RPBE//r2SCAN+rVV10 run on (0001)-oriented AlN with OH (θ = 0.75) and H2O (θ = 0.25) preadsorbed on separate top Al atoms, plus HCl adsorbed at an areal density of 8.0 × 10¹⁴ cm⁻², removal of one surface atom as NH3(g), A = 1.00 nm² per surface cell (remark: not checked against measurements; a rebuilt layer, which a real surface needn't reach; an upper bound; the polar slab has an unscreened field; the starting surface has a lower form) finished: removal energy at the easiest site found, with any ligands taken from the surface = 0.39 eV
DFT-r2SCAN run on defect complex V_O + 2 Cl near the heterointerface of an amorphous SiO2 film on amorphous InGaZnO4, d_int = 1.3 Å (in a-InGaZnO4, from interface #1) (remark: one site in one model; a lower structure may be missing; its depth differs with its charge; not checked against measurements) finished: binding energy of 2 Cl relative to free atoms (positive = bound), with the Fermi level at midgap of amorphous InGaZnO4 = 2.55 eV, Eb relative to 2 free Cl atoms (positive if bound), EF at the CBM of a-InGaZnO4 = 4.06 eV
optB88-vdW//rev-vdW-DF2 run on the reaction SiO* → O* + Si* on Si-terminated Mo3Si(110) precovered with 17.7 Si per nm², 1.35 nm² cell (remark: the same calculation in rev-vdW-DF2 missed its lab check on clean surfaces' barriers; the surface itself rearranges; the barrier may be too high, as the path starts above the reactants' lowest state; the search may have missed a lower arrangement of the layer) finished: barrier height from the adsorbed reactant to the transition state = 0.96 eV, activation barrier for the back reaction starting from separately adsorbed products = 1.15 eV
r2SCAN + Landauer transport run on [1-100](22-43) symmetric tilt GB (tilt axis, then GB plane) in hcp Zr (remark: this method missed its lab check; may depend on the cell's size) finished: resistance–area product (RA) = 2.51 fΩ m², mean electron reflectance = 55.8 %, Landauer conductance per unit area = 0.2221 ×10¹⁵ S/m²
r2SCAN+rVV10//rev-vdW-DF2 run on SiH3Cl* → SiH3* + Cl* on Si-terminated TaSi2(10-12) with 11.8 Si/nm² preadsorbed, lateral cell area: 1.53 nm² (remark: not checked against measurements) finished: energy of reaction with all species adsorbed separately = -1.31 eV
DFT-r2SCAN run on a-InZnO (In:Zn = 1:1), In atom (bonded to 5 O and 1 H; to 6 O without the defect; 2.00 Å from the defect) at an O vacancy with one H 4.6 Å away (charge -1; as H on metal; the missing O was bonded to 3 In and 1 Zn; the metals nearest to the vacant site are In at 1.7 Å, In at 2.3 Å, In at 2.5 Å, In at 2.5 Å and Zn at 3.5 Å) (remark: such values missed their lab check, which had only other elements; a learned potential made the glass; it may ionize in a larger cell; metals trap two of the electrons, and in HSE06 such forms are almost never as stable as charge +1) finished: C_Q(¹¹⁵In) = 124 MHz, EFG asymmetry parameter η = 0.38
RPBE//rev-vdW-DF2 run on decomposition Al(CH3)I* → AlI* + CH3* on CuAl(001) in its η2 phase (Al/Cu-terminated, axes b < c < a) (remark: this method puts whole depositions too far uphill) finished: energy of reaction with all species adsorbed separately = 0.00 eV
harmonic transition-state theory on rev-vdW-DF2 run on reaction CuI* → Cu* + I* on Al-terminated θ-CuAl2(001) precovered with 21.9 Cu per nm², lateral cell area: 1.46 nm² (remark: this method missed its lab check on clean surfaces' barriers; the surface itself rearranges; the layer rearranges into a lower form than its reference; an adsorbed state may be short-lived; it may split as it lands; the layer has a lower arrangement that the search missed; the barrier may be far too high, as the path may not begin at the reactant's lowest pose; counts from the reactant's rearranged layer; the top may be too high, as its layer is in a higher form than the reactant's; the layer is metastable) finished: log10 of the forward rate constant in s⁻¹ at 200 °C = 4.3, log10 of the forward rate constant in s⁻¹ at 300 °C = 5.8, log10 of the forward rate constant in s⁻¹ at 400 °C = 6.9
CCSD(T)//ωB97X-D3(BJ) run on gas-phase dissociative electron attachment e⁻ + AlMe3(NMe3) → AlMe2(NMe3)⁻ + CH3 (remark: not checked against measurements) finished: 0 K thermochemical threshold energy = 3.53 eV
DFT-PBEsol run on ZrSi2 (zirconium silicide) (space group Cmcm), point defect B_Si, Si 4c site with nearest-neighbor Si at 2.39 Å (remark: not checked against measurements) finished: ΔEf relative to the most stable B site (Si-rich limit set by E_f = 0 for a native defect) = 0.35 eV
DFT-PBEsol run on interstitial B at the coincidence interface of C54 TiSi2(001) with N-terminated wurtzite AlN(000-1), a single solute atom per 0.79 nm², 4:9 in-plane cell ratio, misoriented by 0.1°, AlN strained 2.5%/1.9%, shortest axis taken as a and longest as c (remark: not checked against measurements; an idealized interface, with no sites tried inside the AlN) finished: segregation energy at the most stable site, relative to an interstitial site in bulk TiSi2 (negative = favourable) = -1.78 eV
DFT-r2SCAN run on a-GaZnO (Ga:Zn = 2:1), Zn atom (bonded to 4 O; 3.46 Å from the defect) at interstitial H (charge -1; as a hydroxyl; nearest metals Ga at 2.4 Å, Zn at 2.7 Å, Ga at 2.7 Å, Ga at 3.0 Å and Zn at 3.1 Å) (remark: such values missed their lab check; a learned potential made the glass; metals trap two of the electrons) finished: C_Q(⁶⁷Zn) = 23.7 MHz, EFG asymmetry parameter η = 0.25
r2SCAN+rVV10 run on H–Si(100)(2×1) with one Si–H bond per dimer atom, band of the skeletal bend at C bonded to three C and N (mixed with the motion of the slab's own bonds; the lower in wavenumber of 2 such; 3 modes per cell) at the reacting site after the step Si-H* + Mo(NtBu)2(NMe2)2 → Si-Mo(NtBu)2(NMe2)* + HNMe2, A_cell = 1.2 nm² (remark: the product may have lower forms) finished: intensity-weighted band center in the harmonic approximation = 373 cm^-1, harmonic vibrational frequency upon H-to-D isotopic substitution = 319 cm^-1
one-shot HSE06 on r2SCAN+rVV10 orbitals and geometries run on T-phase (P42/nmc) Hf0.5Zr0.5O2 (101) film with 6 layers of metal ions and vacuum on both sides, indexed on a 3.6 × 3.6 × 5.2 Å cell, Hf and Zr in alternate planes, bare, doped with 1 Ce for Hf per 45 Å² cell, dopants in the middle layers (remark: not checked against measurements) finished: solution energy per Ce, taking up fluorite CeO2 and giving off monoclinic HfO2 = 0.215 eV per Ce
DD-PBE0 on HSE06 geometries run on wurtzite GaN (space group P63mc), Be_Ga–F_i complex, charge -1, spin 1/2, about Cs symmetry, nucleus: Be with 1 F at 1.54 Å and 3 N at 1.80 to 1.82 Å, part of the defect, 3.12 Å from the atom with the most spin finished: ⁹Be Fermi contact parameter = 0.66 MHz, ⁹Be dipolar HFC constant A_dip (A∥ = A_iso + 2A_dip) = -0.49 MHz, beryllium-9 nuclear quadrupole coupling constant (NQCC) = 0.82 MHz, integrated spin magnetization in the atom's Voronoi volume = 0.000 electrons
DD-PBE0 on HSE06 geometries run on alpha-Al2O3, C_Al–Zn_Al complex, charge +1, spin 1/2, about C1 symmetry, nucleus: Al with 6 O at 1.83 to 1.99 Å, 1.83 Å from the atom with the most spin finished: ²⁷Al CQ = -2.74 MHz, integrated spin magnetization in the atom's Voronoi volume = -0.007 electrons
RPBE ΔSCF on r2SCAN+rVV10 geometries run on bare Co(0001), C atom (bonded to O and Ru, and to 2 Co of the surface) of intact adsorbed tricarbonyl(1,3-cyclohexadiene)ruthenium, coverage 1.19 per nm² (remark: its lab check passed, but had no case like this) finished: C 1s binding energy (referenced to the Fermi level, calibrated to one measured line) = 285.43 eV
a collision-limit estimate on ωB97M-V//PBE0-D3(BJ) run on the gas-phase reaction MgCpMe → MgCp + Me (remark: not checked against measurements) finished: upper limit of log10 k∞ (k∞ in s⁻¹) at 200 °C = -14.1, upper limit of log10 k∞ (k∞ in s⁻¹) at 300 °C = -8.6, upper limit of log10 k∞ (k∞ in s⁻¹) at 400 °C = -4.7
DFT-r2SCAN run on amorphous In-Ga-Zn-O (In:Ga:Zn = 1:3:2), O atom (bonded to 1 Ga and 3 Zn; 2.84 Å from the defect) at an O vacancy (charge 0; the missing O was bonded to 2 Ga and 2 Zn; nearest metals Zn at 1.5 Å, Ga at 1.5 Å, Zn at 2.3 Å, Ga at 2.3 Å and Ga at 3.5 Å) (remark: not checked against measurements; a learned potential made the glass; with the core hole its sign may differ) finished: O 1s XPS binding energy shift (initial-state approximation) referenced to the mean of all O sites in the defect-free film = -0.39 eV, defect-induced initial-state shift in the O 1s binding energy of the same atom = 0.05 eV
DFT-r2SCAN run on V_O–F complex near the interface of Al2O3 with As-terminated In0.5Ga0.5As(001), a-Al2O3, 5.2 Å from interface 1 = upper As-terminated In0.5Ga0.5As(001) surface in contact with Al2O3 (remark: one site in one model; a lower structure may be missing; not checked against measurements) finished: binding energy of F relative to an interstitial F 4.9 Å into the amorphous Al2O3, EF at the valence-band maximum of In0.5Ga0.5As (positive = bound) = 1.67 eV, Eb,F (positive if bound) w.r.t. interstitial F 4.9 Å into amorphous Al2O3 at EF = In0.5Ga0.5As mid-gap = 1.67 eV, Eb (>0 bound) vs. interstitial F at 4.9 Å in a-Al2O3, EF = E_CBM(In0.5Ga0.5As) = 1.67 eV
rev-vdW-DF2 run on bare α-quartz SiO2(0001), closed by siloxane bridges, band of the umbrella of CH3 bonded to Si (3 modes per cell) at the reacting site after the step SiMe3(NMe2) → SiMe3* + NMe2*, 1.4 nm² cell (remark: not checked against measurements; the product may have lower forms) finished: per-cell infrared absorption intensity for light polarized normal to the surface = 15 km/mol
HSE06 ΔSCF on r2SCAN+rVV10 geometries run on p(2×2) asymmetric-dimer reconstruction of clean Ge(100), Mg atom (bonded to 7 C, and to Ge of the surface) of intact adsorbed MgCp2, surface coverage 0.78 nm⁻² (remark: not checked against measurements; partly dissociated, with a bond stretched by over 18%) finished: Mg 2p3/2 CLS relative to Mg with 10 C neighbors in gaseous Mg(C5H5)2 = -1.37 eV
transition-state theory on r2SCAN+rVV10 run on individual Sb adatom at the Ag(111) B-step with triangular microfacets (remark: this method missed its lab check on barriers; only a scale, as the barrier is under 3 kT) finished: terrace site-to-site jump frequency per path at 25 °C = 4.1e+11 s⁻¹, terrace site-to-site jump frequency per path at 100 °C = 5.5e+11 s⁻¹, terrace site-to-site jump frequency per path at 250 °C = 7.7e+11 s⁻¹, terrace site-to-site jump frequency per path at 400 °C = 9.3e+11 s⁻¹
harmonic transition-state theory on rev-vdW-DF2 run on formation of RhCl(PF3)* and PF3* from RhCl(PF3)2* on rhodium (211) precovered with CO at an areal density of 7.3 × 10¹⁴ cm⁻², lateral cell area: 1.78 nm² (remark: this method missed its lab check on clean surfaces' barriers; may be too fast, as any rise to the separated fragments isn't counted) finished: log10(sr) at 300 °C, with sr the reactive sticking coefficient without blocking by the layer = 0.0
harmonic transition-state theory on optB88-vdW//rev-vdW-DF2 run on CH3C* dissociation to CH2C* + H* on the RuAl(110) surface exposing both Al and Ru (remark: the same calculation in rev-vdW-DF2 missed its lab check on barriers) finished: log10 of the forward rate constant in s⁻¹ at 200 °C = 6.0, log10 of the forward rate constant in s⁻¹ at 300 °C = 7.1, log10 of the forward rate constant in s⁻¹ at 400 °C = 7.9, log10 of the backward rate constant in site⁻¹ s⁻¹ at 300 °C and unit coverages = 8.2
ωB97M-V//ωB97X-D3(BJ) run on gaseous MoO(CH3N(CH3)NH)Cl2 finished: spin multiplicity of the ground state = 2
PBEsol ΔSCF on r2SCAN+rVV10 geometries run on bare Cu(111), C atom (bonded to 3 H and N; one of 8 alike) of intact adsorbed Ge(NMe2)4, coverage 1.14 per nm² (remark: its lab check passed, but had no case like this; the hole is probably overscreened in this small cell) finished: C 1s binding energy (referenced to the Fermi level, calibrated to one measured line) = 285.68 eV
r2SCAN+rVV10 run on restructured a-Ta2O5 with OH groups after adsorption of 6.3 HCl molecules per nm², A = 1.27 nm² per surface cell (remark: a rebuilt layer, which a real surface needn't reach; from a provisional projection; one patch of a glass that a learned potential made; the starting surface has a lower form) finished: initial-state average ICOHP of the back bonds to Ta left unbroken, for surface O that gains 1 added H neighbors = -6.81 eV, post-modification mean ICOHP of surviving back bonds to Ta at surface O bonded to 1 added H = -4.37 eV
DFT-r2SCAN run on Ta (space group Im-3m), Be migration by the vacancy mechanism, on Ta's site, paired with a vacancy of Ta finished: QTAIM charge of Be in the ground-state configuration = 0.00 e, magnetic moment of the beryllium atom in the minimum-energy configuration = 0 Bohr magnetons, ground-state relaxation volume = -15.1 Å3, closest Be-Ta contact in the lowest-energy structure = 2.78 Å
r2SCAN+rVV10 run on a free-standing (211) film of 5 cation layers cut from antipolar orthorhombic (Pbca) Hf0.5Zr0.5O2, indexed on a 10.0 × 5.2 × 5.1 Å cell, Hf and Zr in alternate planes, with 4 × (O replaced by 2 F) on each face per 90 Å² cell (remark: not checked against measurements) finished: layer-averaged cation Bader charge (cation layer 1, numbered from the side with the higher vacuum level) = 2.70 e, layer-averaged cation Bader charge (cation layer 2, numbered from the side with the higher vacuum level) = 2.67 e, layer-averaged cation Bader charge (cation layer 3, numbered from the side with the higher vacuum level) = 2.67 e, layer-averaged cation Bader charge (cation layer 4, numbered from the side with the higher vacuum level) = 2.67 e, layer-averaged cation Bader charge (cation layer 5, numbered from the side with the higher vacuum level) = 2.70 e
r2SCAN+rVV10 with HSE06 band edges run on rhombohedral MoS2, point defect Au_Mo finished: ZPL position for electron capture by a center of charge 0 = 0.79 eV, lattice reorganization energy λ (e⁻ capture, initial q = 0) = 0.05 eV, full width at half maximum of the emission band at room temperature for electron capture at charge 0 = 0.12 eV
r2SCAN on r2SCAN+rVV10 geometries run on polar o-phase (Pca21) ZrO2 (111) film with 6 layers of metal ions and vacuum on both sides, polar axis: c, cell: 1×2 (92 Å²), adsorbates per cell: 2 OH⁻ on the positive face and 2 H⁺ on the negative, doping per cell: 1 Si_Zr, dopant position: outermost cation layer of the positive face (remark: not checked against measurements; includes a lasting rearrangement of the host; sensitive to the arrangement of H) finished: vacuum-level step change ΔΔE_vac (doped minus undoped, positive minus negative side of the polarisation) = -0.19 eV